Calculated properties

[PBE+D3(BJ)] In2SeS (P-3m1): density = 5.071 g/cm³, mean distance to the nearest neighbour = 2.598 Å, lattice constant a = 3.957 Å, lattice constant c = 16.45 Å, mean distance from the In site to its 4 nearest neighbours = 2.647 Å
[DFT (PBEsol)] AlIn3AsSb3 (R3m): bulk modulus = 47 GPa
[mBJ] HfSi3C4 (P3m1): electron effective mass = 0.54 electron masses
[BLYP] Co3Pd (C2/m): volume = 12.8 Å³ per atom